{"compound": "silicon at the Σ5 (001) twist grain boundary in body-centered cubic tungsten", "system": "one segregated atom for every 1.00 nm² of boundary", "method": "PBEsol", "remark": "the same calculation in r2SCAN missed its lab check", "segregation energy from a substitutional site in bulk W (negative if bound) (most stable site) [eV]": -1.41}